First-principles data

Crystal; Symmetry; System; Method; Magnetic moment [μB/atom]
L12 Fe3Ni; Pm-3m; (111) surface, 4.0 Å film; r2SCAN; 2.36
FeMnSi2; #4; -; HSE06; 0.98